Calculated properties

Calculations on gaseous PbMe (name: methyllead) with ωB97M-V without VV10//ωB97X-D3(BJ) yield a permanent electric dipole moment of 0.27 D.

Calculations on the third transition state in the aqueous cleavage of the Si-Si bond of Si(OH)3-SiH3 (a cluster model of silicon) by OH⁻ (2 further explicit waters, etchant at 1 mol/L, associative path; at this point: H transfer) with B3LYP-D4/C-PCM yield a distance between the central Si and the leaving Si of 4.087 Å and a magnitude of the imaginary vibrational frequency of 1014 cm^-1.